Computed values

formula  symmetry  functional  remark  Pugh's ratio B/G  longitudinal acoustic velocity [km s⁻¹]  vt [km s⁻¹]  average elastic wave velocity vm [km s⁻¹]  Debye temperature θD [K]  minimum lattice thermal conductivity [W/(m·K)]  experiment
Y3Mg3PdCuGa  P-6, hexagonal  r²SCAN  metallic, and in good metals electrons carry most of the heat  2.64  4.53  2.27  2.55  271  0.65  -
hexagonal CsCdBr3  -  r2SCAN+rVV10  -  3.36  2.28  1.05  1.19  110  0.23  -
Ba3PdSn2O9  P-3m1  r²SCAN  -  1.55  6.30  3.71  4.11  511  1.3  -
zinc niobium sulfide ZnNb6S8  P-3, trigonal  r²SCAN  metallic, and in good metals electrons carry most of the heat  1.52  5.73  3.39  3.76  426  1.0  -
Sc5NiRu4  P4/mmm  r²SCAN  metallic, and in good metals electrons carry most of the heat  2.38  5.62  2.92  3.26  385  1.0  -
SrScGa4 intermetallic  P6/mmm, hexagonal  r²SCAN  metallic, and in good metals electrons carry most of the heat  1.41  4.85  2.93  3.24  345  0.76  -
Ti3Mn8Al intermetallic  P3m1, trigonal  r²SCAN  metallic, and in good metals electrons carry most of the heat  0.91  5.53  3.69  4.03  498  1.2  -
As2S5  C2/c  r2SCAN+rVV10  -  2.31  2.90  1.52  1.70  173  0.38  As2S5 (amorphous): longitudinal speed of sound 2.22 km/s
Ca5Pb9MnSi9O33  P-6  r2SCAN+U  -  1.45  4.04  2.42  2.68  324  0.82  -
Y8ZnIn3 intermetallic  P63mc, hexagonal  r²SCAN  metallic, and in good metals electrons carry most of the heat  2.08  4.05  2.19  2.45  240  0.51  -
lanthanum ruthenium silicide La2Ru2Si  C2/c, monoclinic  r²SCAN  metallic, and in good metals electrons carry most of the heat  3.82  3.93  1.73  1.95  209  0.53  -
niobium vanadium silicide NbVSi  Pnma, orthorhombic  r²SCAN  metallic, and in good metals electrons carry most of the heat  1.66  7.58  4.38  4.87  592  1.5  -